Simulation summary

Q: What does DD-r2SCAN give for Se on O's site in InGaZnO4 in P2/m (with its cations ordered, on the O site with 1 Ga + 3 In neighbours at a mean 2.15 Å, net spin 1 μB at charge +3 and 0 μB at charge +2, in a metastable form at charge +2) (remark: it has rearranged away from the named sites; one charge is never the lowest (negative U); an unsure charge correction; such values missed their lab check)?
A: The classical (Franck-Condon) emission energy for radiative electron capture at charge +3 is 1.11 eV, the E_opt (vertical), electron photoionization to the conduction band from charge +2 is 4.00 eV, the vertical PL energy, valence band hole captured by the defect at q = +2 is 0.08 eV and the Franck-Condon photoionization energy for hole release from charge +3 is 2.97 eV.

Task: estimate the rev-vdW-DF2//r2SCAN+rVV10 result for the ligand transfer O* + CCl4 → O-CCl3* + Cl*, which hands Cl to a top Sn atom (originally bonded to 5 O) on SnO2 (rutile, P4₂/mnm, clean (110) surface) (1.29 nm² cell) (remark: not checked against measurements; other bonds change too; sensitive to the slab's thickness; the saddle covers only part of the step; the saddle may be that of another motion).
Answer: energy barrier for the back reaction 2.80 eV

Q: What does r2SCAN give for interstitial O near the interfaces of the HfO2/SiO2 stack on Si(001) (0.6 Å into the Si from interface 1, the upper (001) face of Si against SiO2, bonded to 2 Si at charge 0, bonded to 2 Si at charge -2, Fermi level at the VBM of Si, against O2 molecules) (remark: one site in one model; not converged with the cell's size; not checked against measurements)?
A: The defect formation energy in charge state 0 is -4.58 eV.

Q: What does optB88-vdW//r2SCAN+rVV10 give for the reaction O-H* + Hf(NMe2)4 → O-Hf(NMe2)3* + HNMe2 (Hf(NMe2)4 = tetrakis(dimethylamido)hafnium) at a full inhibitor layer of butanoic acid (bound by nPrCOOH + OH* → C4H7O2* + H2O; 3.4 per nm²), less one molecule per cell, on a-SiO2 with a surface OH coverage of 4.1 per nm² (1.45 nm² cell) (remark: not checked against measurements; one patch of a glass that a learned potential made; the slab has a lower form)?
A: The reaction energy to the adsorbed products, relative to the separated reactants is -3.15 eV and the overall reaction energy, separated reactants to separated products is -2.06 eV.

Task: estimate the ωB97M-V//ωB97X-D3(BJ) result for the gas-phase dissociative ionization e⁻ + AlMe(NHMe) → Al(NHMe) + CH3⁺ + 2 e⁻ (remark: not checked against measurements).
Answer: reaction threshold energy from thermochemistry at 0 K 11.30 eV

Task: estimate the ωB97M(2) with measured sublimation enthalpies and rev-vdW-DF2's formation energy of the solid result for the reaction Ir(CH2CHCH2)3(g) + AlH(CH3)2(g) → IrAl(s) + 11/2 C2H4(g) (remark: the same calculation in ωB97M-V missed its lab check).
Answer: ΔH_r at 298 K -0.51 eV

Q: What does TASK on r2SCAN geometries give for R3m-phase InGaZnO4 doped on the Ga site at Ti/(Ti + Ga) = 11.1 at.% (1.4×10²¹ Ti atoms/cm³) (crystal with Ga and Zn in separate layers, periodic array of neutral dopants, at the undoped r2SCAN lattice, no spin-orbit coupling) (remark: not checked against measurements; dopant states pin the Fermi level, so the carrier count is an estimate)?
A: The mean energy of the second-lowest Ti d level in the conduction band (above the valence band edge) is 4.25 eV, the bottom of the second-lowest Ti d level in the conduction band (above the valence band edge) is 3.93 eV, the top of the second-lowest Ti d level in the conduction band (above the valence band edge) is 4.76 eV, the filling of the second-lowest Ti d level in the conduction band is 1 % and the share on Ti of the second-lowest Ti d level in the conduction band is 75 %.

Q: What does rev-vdW-DF2 give for (CH3)3CN adsorbed on Si-terminated TaSi2(10-12)?
A: The d_min(N–Si), adsorbate N to surface Si is 1.76 Å, the d_min(N–Ta), adsorbate N to surface Ta is 2.23 Å, the longest intra-adsorbate C-C bond length is 1.53 Å and the r(C–N) within the adsorbate is 1.53 Å.

Task: estimate the ωB97X-D3(BJ) result for gaseous ZnEt2(py)⁻ (doublet, anion of: diethyl(pyridine)zinc).
Answer: Zn partial atomic charge (Hirshfeld) 0.42 e, Hirshfeld charge on each ethyl group -0.39 e, Hirshfeld charge on the pyridine ligand -0.62 e, integrated spin density on the Zn atom (Hirshfeld partitioning) 0.02, Hirshfeld spin population on each ethyl ligand 0 and Hirshfeld spin population on the pyridine ligand 0.98

Q: What does r2SCAN ΔSCF on r2SCAN+rVV10 geometries give for a C atom (bonded to 3 H and N; one of 2 alike) of intact adsorbed HNMe2 on F-covered Si(100)-p(2×1) with all dimers doubly occupied (one F per dimer Si) (coverage 0.85 per nm²)?
A: The C 1s BE (vs. E_vac of the adsorbate-free surface, one-point calibration to experiment) is 291.81 eV.

Q: What does PBE0-D3(BJ) give for gaseous BBr3(py) (py: pyridine)?
A: The electric dipole moment is 8.55 D, the highest occupied molecular orbital (HOMO) energy is -7.12 eV, the theoretical H-L gap is 4.38 eV, the ZPVE is 258.7 kJ/mol, the S°_298 is 436 J/(mol K) and the calculated harmonic wavenumber of the strongest IR absorption band is 674 cm^-1.

Q: What does r2SCAN+rVV10 give for the reaction O-H* + MoO2Cl2 → O-MoO2Cl* + HCl at a full inhibitor layer of 1,2-ethanedithiol (bound by ethanedithiol + OH* → C2H5S2* + H2O; 2.7 per nm²), less one molecule per cell, on a-Al2O3 with a surface OH coverage of 7.2 per nm² (1.11 nm² cell) (remark: one patch of a glass that a learned potential made; the slab has a lower form)?
A: The reacting H···Cl separation at the transition state is 1.84 Å, the reacting Mo···O separation at the transition state is 1.97 Å, the reacting O···H separation at the transition state is 1.04 Å and the reacting Mo···Cl separation at the transition state is 2.69 Å.